Computed values

NiRh4ZnGa2 (P4/mmm, tetragonal) by r2SCAN meta-GGA → absorptive part of the interband relative permittivity at 3 eV 14, absorptive part of the interband relative permittivity at 5 eV 5.1
SrPd2InSn (P4/nmm) by r2SCAN meta-GGA → absorptive part of the interband relative permittivity at 3 eV 5.9, absorptive part of the interband relative permittivity at 5 eV 5.4
SrPdAg4 (P-6m2, hexagonal) by r2SCAN meta-GGA → absorptive part of the interband relative permittivity at 3 eV 6.5, absorptive part of the interband relative permittivity at 5 eV 3.7
Tb6Ni2Sn (Immm, orthorhombic) by r2SCAN meta-GGA → absorptive part of the interband relative permittivity at 0.5 eV 72, absorptive part of the interband relative permittivity at 0.75 eV 51, absorptive part of the interband relative permittivity at 1 eV 35, absorptive part of the interband relative permittivity at 1.25 eV 26, absorptive part of the interband relative permittivity at 1.5 eV 24, absorptive part of the interband relative permittivity at 2 eV 17
La2NiIrB2N2 (P-4m2, tetragonal) by r2SCAN meta-GGA → absorptive part of the interband relative permittivity at 0.5 eV 23, absorptive part of the interband relative permittivity at 0.75 eV 22, absorptive part of the interband relative permittivity at 1 eV 17, absorptive part of the interband relative permittivity at 1.25 eV 9.6, absorptive part of the interband relative permittivity at 1.5 eV 6.9, absorptive part of the interband relative permittivity at 2 eV 9.3
MgCuAl (Imma, orthorhombic) by r2SCAN meta-GGA → absorptive part of the interband relative permittivity at 3 eV 11, absorptive part of the interband relative permittivity at 5 eV 4.6
HfTaZn4 (F-43m) by r2SCAN meta-GGA → absorptive part of the interband relative permittivity at 3 eV 11, absorptive part of the interband relative permittivity at 5 eV 10
ScPdAl3 (Pnma, orthorhombic) by r2SCAN meta-GGA → absorptive part of the interband relative permittivity at 3 eV 14, absorptive part of the interband relative permittivity at 5 eV 8.5
Er5Au2Sb (I4/mcm) by r2SCAN meta-GGA → absorptive part of the interband relative permittivity at 0.5 eV 51, absorptive part of the interband relative permittivity at 0.75 eV 39, absorptive part of the interband relative permittivity at 1 eV 38, absorptive part of the interband relative permittivity at 1.25 eV 31, absorptive part of the interband relative permittivity at 1.5 eV 21, absorptive part of the interband relative permittivity at 2 eV 13
ZrZnIn (Cmmm) by r2SCAN meta-GGA → absorptive part of the interband relative permittivity at 3 eV 15, absorptive part of the interband relative permittivity at 5 eV 11
Ca2Pt4Ga3Si (P-4m2, tetragonal) by r2SCAN meta-GGA → absorptive part of the interband relative permittivity at 3 eV 6.8, absorptive part of the interband relative permittivity at 5 eV 6.4
La3Ni3Bi4 (I-43d, cubic) by r2SCAN meta-GGA → absorptive part of the interband relative permittivity at 0.5 eV 68, absorptive part of the interband relative permittivity at 0.75 eV 23, absorptive part of the interband relative permittivity at 1 eV 13, absorptive part of the interband relative permittivity at 1.25 eV 12, absorptive part of the interband relative permittivity at 1.5 eV 10, absorptive part of the interband relative permittivity at 2 eV 18